DFT results

4H-silicon carbide, Si–F complex (Si_C–Fᵢ), 4H polytype, charge 0, spin 1/2, on the hexagonal site of C, about Cs symmetry, nucleus: C with 4 Si at 1.86 to 1.90 Å, 3.17 Å from the atom with the most spin
functional: PBEsol on HSE06 geometries
remark: this charge is never the stable one
carbon-13 contact hyperfine coupling: 15.5 MHz
¹³C anisotropic hyperfine parameter b (A∥ = a + 2b): 5.93 MHz
atomic spin population (Voronoi partitioning): 0.058 electrons

C in Fd-3m, Mn on C's site, charge 0, spin 1/2, about D2d symmetry, nucleus: C with 3 C at 1.51 Å and 1 Mn at 1.76 Å, 1.76 Å from the atom with the most spin, mean of 4 alike
functional: r2SCAN on HSE06 geometries
remark: in a test radical the isotropic part was over 25% off the all-electron value
carbon-13 contact hyperfine coupling: -20.4 MHz
¹³C anisotropic hyperfine parameter b (A∥ = a + 2b): -0.84 MHz